First-principles data

PET-OMAD-S (machine-learned potential) gives trigonal BaInP (space group P3m1) (remark: without LO-TO splitting) a highest optical phonon frequency at Γ of 222 cm⁻¹.